HexSH adsorbed on amorphous Al2O3 with 7.2 OH per nm² (intact molecule, surface coverage 0.45 nm^-2) was studied in r2SCAN+rVV10 (remark: not checked against measurements; one small patch, and a learned potential made the glass; the surface is metastable, as it has a lower form), where its adsorption energy, defined as E(adsorbate/surface) − E(surface) − E(free adsorbate) equals -1.09 eV.
Within HISS, C on O's site in beta-Ga2O3 (C2/m) (on the O site with 3 Ga neighbours at a mean 1.87 Å, net spin 1 μB at charge +5 and 0 μB at charge +4) (remark: it has rearranged away from the named sites; the same atoms are lower as another defect; an unsure charge correction; the host also self-traps holes; such values missed their lab check) is found to have a vertical optical ionization energy, hole to the valence band, initial charge state +5 of 3.72 eV.
An In atom (bonded to 5 O; 3.87 Å from the defect) at an O vacancy holding one H (charge +1; as H on metal; the missing O was bonded to 2 In, 1 Ga and 1 Zn; nearest metals Ga at 1.7 Å, In at 2.1 Å, In at 2.6 Å, Zn at 2.6 Å and Ga at 3.7 Å) in amorphous In-Ga-Zn oxide (In:Ga:Zn = 1:3:2) was studied in r2SCAN (remark: not checked against measurements; a learned potential made the glass; without the cell's charged background, about 0.2 eV higher per unit of positive charge; with the core hole its sign may differ), where its In 1s binding energy shift in the initial-state approximation, relative to the In mean in the pristine film equals -0.02 eV and its initial-state indium 1s core-electron binding energy minus that of the same atom without the defect equals 0.03 eV.
the gas-phase reaction ZrCp(OiPr)3 → ZrCp(OH)(OiPr)2 + propene was studied in PBE0-D3(BJ) (remark: not checked against measurements), where its ΔH‡ (298 K), one step equals 259.3 kJ mol⁻¹ and its STS − S_reactants at 298 K and 1 bar, single step equals -5 J/(mol K).